| crystal | case | functional | remark | relative energy referenced to the average of the two adjacent charge states (if positive, not stable at any Fermi level) [eV] |
|---|---|---|---|---|
| amorphous InGaZnO4 | O vacancy (charge +1; the missing O was bonded to 1 In, 1 Ga and 1 Zn; nearest metals Ga at 1.9 Å, Zn at 2.3 Å, In at 2.5 Å, Zn at 3.2 Å and In at 3.4 Å) | hybrid DFT (HSE06) | not checked against measurements; a learned potential made the glass; it may ionize in a larger cell | 0.70 |